DFT (r2SCAN) gives La2Ir2Ag in Immm a reflectance at a wavelength of 450 nm of 46 %, a reflectance at a wavelength of 550 nm of 47 %, a reflectance at a wavelength of 633 nm of 50 % and a reflectance at a wavelength of 650 nm of 52 %. DFT (r2SCAN) gives Sc3Hf4TaN8 in R-3m a reflectance at a wavelength of 450 nm of 50 %, a reflectance at a wavelength of 550 nm of 86 %, a reflectance at a wavelength of 633 nm of 91 % and a reflectance at a wavelength of 650 nm of 91 %.